compound	space group	system	functional	remark	result
Sn₂InLiCl₆	R3, #146	-	HSE06 hybrid DFT	-	calculated band gap of the monolayer 3.97 eV
rhombohedral YOF	R-3m	O vacancy	DD-RSH-CAM	further charges may be stable	ZPL energy for hole capture by the +1 charge state 5.83 eV; Franck–Condon shift for hole capture at charge +1 1.95 eV; mean phonon energy ħω for hole capture at q = +1 42 meV; lower bound on the electron–phonon coupling strength (Huang–Rhys S) for hole capture at defect charge +1 46.4; classical barrier height Eb for nonradiative h⁺ capture at q = +1 1.93 eV; Eem (radiative h⁺ capture, initial charge +1) 3.88 eV
TaMnCa₂O₆(010) slab	P2₁/m, #11	outermost layer Ca₂O₂, subsurface 2 O, from the bulk band edges	HSE06 hybrid DFT	-	conduction band minimum below the vacuum level 1.8 eV
Sc₀.₇₃₃Y₀.₂₆₇Se	Fm3̄m, #225	randomly substituted solid solution	r2SCAN meta-GGA	-	average Sc–Se bond length 2.75 angstrom; average Y–Se bond length 2.83 angstrom
Al₆NaRb₂F₂₁	C2, #5	substitutional neodymium on the sodium site, in the growth that favours it most	r2SCAN with HSE06 band edges	further charges may be stable; By its imaginary polar vibration the perfect crystal would distort at 0 K, and these numbers are for the undistorted form	ΔHf (EF = E_VBM + Eg/2) -2.62 eV
beta-Al₁₂Mg₁₇	-	dilute solid solution of chromium	r2SCAN meta-GGA	it replaces Mg	ΔH_sol at saturation 1.14 eV; volume change -8.2 Å³ per solute atom; impurity magnetic moment 3.7 μB
alumotantite (aluminum tantalate)	-	hydrogen interstitial, in the growth that favours it most	r2SCAN with HSE06 band edges	further charges may be stable	defect formation energy of the +1 charge state for EF at the valence band edge -2.42 eV; defect formation energy of the 0 charge state for EF at the valence band edge 2.04 eV; defect formation energy of the -1 charge state for EF at the valence band edge 7.33 eV
A15 PtMo₃(110) slab	Pm3̄n, #223	outermost layer Pt, subsurface Mo	r2SCAN meta-GGA	-	WF 4.9 eV
AgGaS₁.₇₉₂Se₀.₂₀₈	I4̄2d, #122	randomly substituted solid solution	r2SCAN meta-GGA	-	energy of mixing 2.1 meV atom⁻¹; Ω (regular solution model) 0.044 eV per shared site; mass density 4.78 g cm⁻³; volume expansion relative to Vegard's rule -0.1 %
Au₂SrGe₂(101) slab	I4/mmm, #139	outermost layer Au, subsurface Ge	r2SCAN meta-GGA	-	WF 4.8 eV
Ni₄BaO₈	R3̄m, #166	-	r2SCAN meta-GGA	-	net magnetization 0.0 μ_B/atom
chalcopyrite In₀.₅Al₀.₅As	I4̄2d, #122	vacancy on the indium sublattice	r2SCAN+rVV10 with HSE06 band edges	further charges may be stable	ZPL energy for electron capture by the -1 charge state 1.05 eV; Franck–Condon shift for electron capture at charge -1 0.17 eV; ⟨ħω⟩ (e⁻ capture, initial q = -1) 25 meV; S (Huang–Rhys, lower bound) for e⁻ capture at q = -1 6.6; classical ΔEb for nonradiative electron capture at charge -1 1.16 eV; peak photon energy emitted if electron capture by the -1 charge state is radiative 0.88 eV
IGZO	P2/m, #10	defect pair of substitutional aluminum on the zinc site and substitutional nitrogen on the oxygen site, an ordered alloy	r2SCAN meta-GGA	Al_Zn–N_O(+5) has rearranged away from the named sites; Al_Zn–N_O(+5) may not be converged; the host may rearrange around Al_Zn–N_O(+5)	(+5/+1) defect level above the top of the valence band -0.50 eV
BaMnO2Se	Cmcm	(010) surface, ending in Se over Ba, from the bulk band edges	r2SCAN meta-GGA	-	conduction band minimum below the vacuum level 4.6 eV
α-rhombohedral boron(101̄4) slab	-	outermost layer B, subsurface B, from the bulk band edges	HSE06 hybrid DFT	-	conduction band minimum below the vacuum level 3.3 eV
La3Ni4Ge4	Immm	(107) surface, ending in Ni over Ni and 2 Ge	r2SCAN meta-GGA	-	isotropic surface stress f (tensile positive) 0.5 N/m
wurtzite zinc oxide	P6₃mc, #186	defect pair of substitutional magnesium on the zinc site and substitutional nitrogen on the oxygen site	r2SCAN meta-GGA	-	(0/-1) defect level above the top of the valence band 0.72 eV
Nb₃AgO₈(011) slab	Ibam, #72	outermost layer O, subsurface O, from the bulk band edges	HSE06 hybrid DFT	-	conduction band minimum below the vacuum level 5.3 eV
SbSe₂(111) slab	C2/m, #12	outermost layer Se, subsurface Se and Sb	r2SCAN+rVV10	-	outward relaxation of surface Se atoms relative to the slab center 0.12 angstrom
BeHgS₂	Pna2₁, #33	sulfur self-interstitial	r2SCAN with HSE06 band edges	-	N_unpaired (q = +2) 0.00; N_unpaired (q = +1) 1; N_unpaired (q = 0) 0.00
Cd0.75Ge0.25Se	P63mc	random alloy	r2SCAN+rVV10	The cell didn't keep the structure that is given, since its atoms moved up to 1.9 Å from their sites and it was strained by 5%, so its values are those of a distorted form	mean Cd–Se bond distance in the given structure 2.66 angstrom; mean Ge–Se bond distance in the given structure 2.72 angstrom
alpha-VO₄Te(010) slab	P2₁/c, #14	outermost layer O, subsurface V, Te and O, from the bulk band edges	r2SCAN+U	-	ionization potential 6.6 eV
Sc₂AsSe(101̄1) slab	P6₃/mmc, #194	outermost layer Se, subsurface Sc and As	r2SCAN meta-GGA	-	WF 3.7 eV
rock salt calcium sulfide(110) slab	-	outermost layer CaS, subsurface CaS	r2SCAN meta-GGA	-	occupied surface-state level above the bulk VBM 0.49 eV; isotropic surface stress f (tensile positive) 0.6 N/m
iridarsenite (iridium diarsenide)	-	(001) slab, outermost layer As, subsurface As and Ir, from the bulk band edges	r2SCAN meta-GGA	-	conduction band minimum below the vacuum level 4.4 eV
ordered BeGe₀.₅Si₀.₅P₂	I4̄, #82	vacancy on the beryllium sublattice, site 2c at 0 0.5 0.25	r2SCAN with HSE06 band edges	further charges may be stable	N_unpaired (q = +2) 0.00; N_unpaired (q = -1) 1; N_unpaired (q = -2) 0.00
hafnium silicate	I4₁/amd, #141	defect pair of substitutional nitrogen on the oxygen site and a silicon-on-hafnium antisite	PBE0	N_O–Si_Hf(+5) may not be converged; N_O–Si_Hf(+4) may not be converged	(+5/+4) defect level above the top of the valence band 1.08 eV
bixbyite indium oxide	-	defect pair of substitutional magnesium on the indium site and substitutional tungsten on the indium site	HSE06 hybrid DFT	-	pair binding energy for (Mg_In-W_In)⁺² from Mg_In⁻¹ + W_In⁺³ (positive = bound) 1.27 eV
pabstite (SnBaSi₃O₉)	-	substitutional antimony on the tin site	DD-RSH-CAM	-	(+1/-1) defect level above the top of the valence band 6.56 eV; (+1/-1) defect level below the bottom of the conduction band 1.76 eV
W0.75Ta0.25S2	R3m	random alloy	r2SCAN+rVV10	-	energy of mixing 3.4 meV atom⁻¹; Ω (regular solution model) 0.054 eV per shared site; net spin magnetization 0.01 μ_B/atom; mass density 7.49 g cm⁻³; volume expansion relative to Vegard's rule -1.2 %
ordered Mg₀.₅Zn₀.₅O	R3̄m, #166	vacancy on the magnesium sublattice	r2SCAN with HSE06 band edges	-	(-1/-2) defect level above the top of the valence band 1.37 eV; (-1/-2) defect level below the bottom of the conduction band 3.10 eV
cubic gallium phosphide	-	vacancy on the phosphorus sublattice	HSE06 hybrid DFT	v_P(-3) can rearrange into a lower defect; v_P can rearrange into a lower defect; a lower state of v_P(-3) may be missing	net magnetic moment of the defect with charge -3 0 μB